Calculated properties

According to HSE06 at r2SCAN's lattice, La_Al–C_Al in α-aluminum(III) oxide (charge state -1, C1 symmetry) has an average C–O bond length over 2 bonds to the defect C of 1.340 Å.

According to RPBE at r2SCAN's lattice, La_Hf–C_O in ordered Hf0.5Zr0.5O2 (Pc, monoclinic) (polar orthorhombic phase, alternating Hf and Zr (001) planes, +1 charge state, 4-fold coordinated O site, C1 symmetry) has an average C–O bond length over 2 bonds to the defect C of 1.500 Å.

At the PBEsol at r2SCAN's lattice level, Ga_Zr–C_O in monoclinic zirconium(IV) oxide (charge state +1, 3-fold coordinated O site, C1 symmetry) (remark: the structure may be metastable in r2SCAN) shows an average C–O bond length over 2 bonds to the defect C of 1.423 Å.